trigonal VSc<sub>2</sub>N<sub>3</sub> in P-3m1, #164, +3.6% uniaxial strain along [11-20] / PET-OMAD-S (machine-learned potential) / volume per atom 10.2 Å³ per atom